Simulation summary

Formula	Space group	Case	Functional	Remark	E_f [eV]
La2Cl5At	Pm	neutral Cl-on-At antisite, 32-atom cell, from the pure elements	DFT (r2SCAN)	-	-1.29
SnGaZr4N2	P-6m2	neutral missing Sn atom (v_{Sn}), 32-atom cell, μi = μi(pure element)	mBEEF	doubtful: it includes the strain energy of another functional's geometry	2.20
Ba2ZrTiO6	P4mm	neutral O vacancy (next to 1 Ti and 1 Zr), 30-atom cell, from the pure elements	DFT (r2SCAN)	-	6.59
Al4Ga3CuBa2	P-4m2	neutral missing Ga atom (v_{Ga}) (5-fold site), 30-atom cell, μi = μi(pure element)	DFT-PBEsol	-	1.76
Bi3SbSTe5	Cm	neutral missing Te atom (v_{Te}) (site 5 of 5), 30-atom cell, μi = μi(pure element)	DFT (LDA)	-	1.81
Cu6InSi	Pmm2	neutral H interstitial, 32-atom cell, from the pure elements	DFT (r2SCAN)	-	0.77
ordered Ge0.0625Si0.9375	R3	neutral missing Si atom (v_{Si}) (site 6 of 7), Si-rich limit, 32-atom supercell	hybrid DFT (HSE06)	doubtful: it includes the strain energy of another functional's geometry	2.56
Al2NiPtTi2	P-6m2	neutral Al on the Pt site (Al_{Pt}), 36-atom cell, μi = μi(pure element)	r2SCAN+SOC	doubtful	1.80
TaRuCoGa	F-43m	neutral Ta-on-Ga antisite, 32-atom cell, from the pure elements	DFT-PBEsol	-	1.07
ordered PbSn2Se2.5Te0.5	P3m1	neutral missing Se atom (v_{Se}) (site 4 of 5), 36-atom cell, μi = μi(pure element)	r2SCAN-L	doubtful: it includes the strain energy of another functional's geometry	2.22
SnHf2Se6	-	neutral Se on the Sn site (Se_{Sn}) in a sheet, 36-atom cell, μi = μi(pure element)	hybrid DFT (HSE06)	-	1.83
Cs2Hg3Se4	C2/m	neutral Se-on-Hg antisite (next to 2 Se), 36-atom cell, from the pure elements	PBEsol+D3(BJ)	doubtful: it includes the strain energy of another functional's geometry	1.10
LaRb3Cl6	R-3	neutral missing Rb atom (v_{Rb}) (site 2 of 2), 30-atom cell, μi = μi(pure element)	DFT (r2SCAN)	doubtful: it includes the strain energy of another functional's geometry	5.82
Al5CuPtSr	Imm2	neutral interstitial Al (Al_{i}), 32-atom cell, μi = μi(pure element)	DFT (r2SCAN)	-	2.12
ordered Rb0.5K0.5Br0.5I0.5	P4/mmm	neutral missing Rb atom (v_{Rb}), 32-atom cell, μi = μi(pure element)	DFT-PBEsol	-	4.64
ordered In0.25Ga0.5Al0.25As	I-4	neutral interstitial In (In_{i}), 40-atom cell, μi = μi(pure element)	DFT (r2SCAN)	-	4.23